DFT results

We ran PBEsol ΔSCF on r2SCAN+rVV10 geometries on an F atom (bonded to B; one of 2 alike) of intact adsorbed BF3 on amorphous SiO2 with 4.1 OH per nm² (coverage 0.69 per nm²) (remark: its lab check passed, but had no case like this; one small patch, and a learned potential made the glass; the surface is metastable, as it has a lower form; at best metastable, as a reacted form is lower) and found that its core-level F 1s binding energy (from the vacuum level of the adsorbate-free surface, calibrated to one measured line) is 692.21 eV.

We ran DFT (r2SCAN) on an In atom (bonded to 5 O; 2.81 Å from the defect) at interstitial H (charge -1; as H on metal; nearest metals Zn at 1.7 Å, In at 1.8 Å, In at 2.8 Å, Ga at 3.3 Å and Zn at 3.5 Å) in InGaZnO4 (amorphous, quench rate = 3 K/ps) (remark: not checked against measurements; a learned potential made the glass; usually not the lowest form at this charge; without the cell's charged background, about 0.2 eV higher per unit of positive charge; with the core hole its sign may differ) and found that its initial-state In 1s binding-energy shift (relative to its element's mean in the defect-free film) is 0.37 eV and its initial-state In 1s binding-energy shift (relative to the same atom without the defect) is -0.14 eV.

When a C atom (bonded to 3 H and O) of intact adsorbed SiMe3(OMe) on amorphous HfO2 with 6.7 OH groups/nm² (adsorption density 0.84 nm⁻²) is calculated with r2SCAN ΔSCF on r2SCAN+rVV10 geometries (remark: not checked against measurements; one small patch, and a learned potential made the glass), the core-level C 1s binding-energy shift (relative to C bonded to 3 H and O in gaseous SiMe3(OMe)) is -0.97 eV, the initial-state part of the C 1s shift (relative to C bonded to 3 H and O in gaseous SiMe3(OMe)) is 0.45 eV and the final-state (screening) part of the C 1s shift (relative to C bonded to 3 H and O in gaseous SiMe3(OMe)) is -1.42 eV.

When the band of the rock of CH3 bonded to C (mixed with the rock of CH2 bonded to two C; rock of CH2 bonded to C and Si; the 3rd highest in wavenumber of 3 such; one mode per cell) at the reacting site after the step Si-H* + Si(nPr)Cl3 → Si-Si(nPr)Cl2* + HCl on H/Si(100)-(2×1) at 1 ML coverage (one H on each dimerized Si) (A_cell = 1.2 nm²) is calculated with r2SCAN+rVV10 (remark: not checked against measurements; this method's intensities are noisy on Si and Ge, and weak ones by twofold or more; the product may have lower forms), the infrared intensity (per cell, field normal to the surface) is 0.8 km/mol.

We ran r2SCAN+rVV10 on a surface Ru atom (bonded to 9 Ru, and to Mo of the adsorbate; 0.1 Å below the adsorbate-free surface's top heavy atom) beside intact adsorbed MoO2Cl2 on bare Ru(0001) surface (adsorption density 0.99 nm⁻²) (remark: partly dissociated, with a bond stretched by over 18%; at best metastable, as a reacted form is lower) and found that its shortest bond length Ru-Ru is 2.50 Å, its longest bond length Ru-Ru is 2.75 Å and its bond length Ru-Mo (to the adsorbate) is 2.44 Å.

When the reaction MoH2Cp2(g) + 4 CH3OH(g) → Mo(s) + 5 C2H4(g) + 4 HCHO(g) is calculated with optB88-vdW//rev-vdW-DF2 (remark: this method missed its lab check, putting depositions too far uphill), the electronic reaction energy is 4.25 eV, the reaction free energy with each gas at 1 bar (200 °C) is 0.61 eV, the reaction free energy with each gas at 1 bar (300 °C) is -0.05 eV and the reaction free energy with each gas at 1 bar (400 °C) is -0.71 eV.

We ran ωB97M-V//ωB97X-D3(BJ) on the gas-phase dissociation Mo(O)HCl → Mo(O)H + Cl (remark: not checked against measurements) and found that its bond dissociation energy at 0 K is 4.68 eV.

When the gas-phase reaction Si(NiPr2)(OMe)3 → Si(NHiPr)(OMe)3 + propene is calculated with transition-state theory on PBE0-D3(BJ) (remark: not checked against measurements), the log10 of the high-pressure rate constant in s⁻¹ (200 °C) is -18.9, the log10 of the high-pressure rate constant in s⁻¹ (300 °C) is -13.3 and the log10 of the high-pressure rate constant in s⁻¹ (400 °C) is -9.3.